DFT results

When Bi12TiO20 (space group I23) is calculated with vdW-DF2, the bulk modulus is 48 GPa.

In experiments on Li2O (Fm-3m), the bulk modulus is 89 GPa (room temperature or extrapolated to static limit). When alpha-lithium oxide is calculated with PBE0, the bulk modulus is 88 GPa.

When half-Heusler ZrNiSn (space group F-43m) is calculated with RPBE, the bulk modulus is 114 GPa.

As measured, HgIn2Te4 (I-42m) has a bulk modulus of 29.9 GPa (defect stannite, single crystal, 77 K, ultrasonic). We ran r²SCANh on defect stannite HgIn<sub>2</sub>Te<sub>4</sub> and found that its bulk modulus is 28 GPa.